Simulation summary

According to r2SCAN meta-GGA, a freestanding (110) thin film (t = 1.25 nm) of PtAl2 in No. 225 (number of atomic layers N = 6) has a Fermi-level DOS per atom of 0.426 states/(eV atom).
According to HSE06 on r2SCAN geometries, an O atom (bonded to 2 In and 2 Zn; 2.74 Å from the defect) at an O vacancy holding two H (charge 0; as two H on metals; the missing O was bonded to 2 In and 1 Zn; nearest metals Zn at 1.8 Å, In at 1.9 Å, In at 2.4 Å, In at 3.1 Å and Zn at 3.6 Å) in amorphous In-Zn oxide (In:Zn = 1:2) (remark: such values missed their lab check; a learned potential made the glass) has a C_Q(¹⁷O) of -3.01 MHz.
At the r2SCAN meta-GGA level, an extra Zn atom in amorphous Na2Si2O5 (charge +1, mean over cells' lowest sites) (remark: this method missed its lab check; a learned potential made the glass) shows a shortest interatomic distance from Zn of 2.00 angstrom.
At the HSE06 ΔSCF on r2SCAN+rVV10 geometries level, a C atom (bonded to 3 H and C; one of 2 alike) of intact adsorbed AlMe2(OiPr) on α-cristobalite SiO2(101) with 4.9 F per nm² (coverage 0.61 per nm²) (remark: not checked against measurements) shows a C 1s CLS (zero at C attached to 3 H and C in gas-phase Me2AlOiPr) of 0.90 eV.
At the r2SCAN+rVV10//rev-vdW-DF2 level, atomic O on (CH3)3CN-precovered Mo(321) (3.0 (CH3)3CN/nm²) (surface cell area 1.67 nm²) (remark: the same calculation in rev-vdW-DF2 missed its lab check on clean surfaces; the layer has a lower arrangement that the search missed; the search may have missed a lower arrangement of the layer) shows a formation energy ΔEf with respect to gaseous H2O and H2 of -1.87 eV.
According to RPBE + transition-state theory with a kT/h prefactor, a non-defective Hf-O bond near the HfO2-on-InAs(001) interface (In-terminated) (3.2 Å into the amorphous HfO2 from interface 1, the upper cation-terminated (001) face of InAs against HfO2, total charge 0, reaction: among the atoms of Hf-O + H2, a step that breaks In-O, In-O, O-Hf, O-Hf, Hf-O and H-H and forms In-O, In-H, O-Hf, O-H, O-Hf, Hf-O and Hf-O) (remark: one path at one site in one model; a more direct path may be much lower; not checked against measurements) has a log10(k_forward [s⁻¹]), ZPE included, at 125 °C of 5.5, a log10(k_forward [s⁻¹]), ZPE included, at 400 °C of 8.8, a log10 k_−1 (k_−1 in s⁻¹, reverse step, ZPE-corrected) at 125 °C of 8.6 and a log10 k_−1 (k_−1 in s⁻¹, reverse step, ZPE-corrected) at 400 °C of 10.6.
At the r2SCAN meta-GGA level, zirconium diffusion by exchange with a vacancy in OsAl in No. 221 (from substitutional Zr on the Os sublattice plus an Os vacancy, the most stable pair having Zr on an Al site) (remark: this method missed its lab check; an upper bound) shows a Q at fixed vacancy concentration of 2.76 eV.
According to r2SCAN meta-GGA, the C_i-O_i defect pair in Rh in No. 225 (108-atom host supercell) has a d(C–O) in the lowest-energy structure found of 4.15 angstrom.
According to r2SCAN meta-GGA, the iodine interstitial in CoSi in No. 198 (preferred site: substitutional I_Si with a Si_Co antisite and an off-lattice Co, nearest neighbours of I: 6 Co, 7 Si, I supplied by HI, H2 as by-product) (remark: not checked against measurements; the small cell strains the interstitial, raising its energy) has a solution energy E_sol excluding zero-point energy of 12.36 eV and an E_sol (with ZPE) of 12.39 eV.
At the HSE06 hybrid DFT level, Ga on Al's site next to Hf on Al's site in wurtzite AlN in P63mc (in its lowest form at each charge) (remark: not checked against measurements) shows a defect relaxation volume for q = 0 of 11.6 Å³, a formation energy sensitivity to equibiaxial tensile strain in the (001) plane for the defect with charge 0, ∂E_form/∂ε of -239 meV/%, a strain derivative of the defect formation energy for uniaxial stress along [100] (tensile strain positive), charge state 0, minimum over defect orientations of -89 meV/% and a rate of change of the formation energy with uniaxial-stress tensile strain along [100], q = 0, highest value over orientations of -76 meV/%.
At the r2SCAN meta-GGA level, As on Si's site next to Pt on Si's site in diamond cubic Si in Fd-3m (net spin 1 μB at charge 0 and 2 μB at charge -1) (remark: the spin is unsure; one charge would lose its carrier to a band; such values missed their lab check) shows a lattice relaxation energy in charge state 0, starting from the relaxed structure of charge state -1 of 0.08 eV, a mean number of phonons emitted (Huang–Rhys factor) on relaxing in charge state 0 from the charge -1 geometry of 4.0, an effective phonon energy ħΩ in charge state 0, along the 0/-1 configuration coordinate of 21 meV, a lattice relaxation energy in charge state -1, starting from the relaxed structure of charge state 0 of 0.10 eV, a mean number of phonons emitted (Huang–Rhys factor) on relaxing in charge state -1 from the charge 0 geometry of 4.8 and an effective phonon energy ħΩ in charge state -1, along the 0/-1 configuration coordinate of 20 meV.
At the DLPNO-CCSD(T)/CBS//B3LYP-D4 plus ωB97M-V/SMD solvation level, the aqueous cleavage of the In-P bond of In(OH)2(H2O)-PH2 (a cluster model of InP) by acid hydrolysis with H3O⁺ (1 further explicit water, etchant at 1 mol/L, hydrolysis) (remark: this method missed its lab check; the change with temperature is unreliable; the metal has fewer neighbors than in many solids, so may react far more easily than its film; the metal may hold too few waters; with so few waters the barrier may be far off; ωB97M-V's barriers on metals are below measured ones) shows a log10(k_Eyring/s⁻¹) per bond at 80 °C with 1 mol/L etchant of -3.9 and a log10(k_Eyring/s⁻¹) per bond at 160 °C with 1 mol/L etchant of -1.3.
At the one-shot HSE06 on r2SCAN+rVV10 orbitals and geometries level, a free-standing (110)-cut membrane of rutile-structured GeO2 (P42/mnm) comprising 6 cationic layers (2×1 cell with bare faces: 1 Hf substituted for Ge, 36 Å² cell, dopant layer = outermost cation layer) (remark: not checked against measurements; the k-mesh can miss a band edge) shows an ionization energy of the surface near the dopants of 8.71 eV, an IE (face away from the dopants) of 8.95 eV, an EA (surface nearest the dopants) of 5.52 eV, a far-side electron affinity of 5.76 eV and a computed bandgap (counting any surface states) of 3.19 eV.
According to HSE06 hybrid DFT, an In atom (bonded to 5 O at 2.03 to 2.50 Å; 2.4 Å from the defect's centre; 3.1 Å into the amorphous In2O3 from the interface) at an O vacancy (charge 0; 1.3 Å into the amorphous In2O3 from the interface) in a stack of a-HfO2/a-In2O3 stack (remark: one small model of the interface) has an IAO-derived net atomic charge q(In) in the ground state of 1.12 e.
At the DD-PBE0 on HSE06 geometries level, W on Hf's site next to a vacancy of O in monoclinic HfO2 in P21/c (charge +1, spin 1/2, on the O site with 4 Hf at a mean 2.20 Å, about C1 symmetry, nucleus: Hf with 6 O at 2.04 to 2.20 Å, 3.4 Å from the atom with the most spin) (remark: hardly checked against measurements for such a metal; the isotropic part lacks core polarization) shows an A_iso(¹⁷⁷Hf) of -20.6 MHz and a ¹⁷⁷Hf anisotropic hyperfine parameter b (A∥ = a + 2b) of -1.72 MHz.
According to HSE06 on r2SCAN geometries, an O atom (bonded to 1 Ga and 3 Zn; 3.68 Å from the defect) at interstitial H (charge -1; as a hydroxyl; nearest metals Zn at 2.3 Å, Zn at 2.4 Å, Ga at 2.6 Å, In at 2.6 Å and In at 3.0 Å) in amorphous mixed oxide of indium, gallium and zinc in the atomic proportions 1:3:2 (remark: such values missed their lab check; a learned potential made the glass; metals trap two of the electrons, and in HSE06 such forms are almost never as stable as charge +1) has a C_Q(¹⁷O) of -2.98 MHz.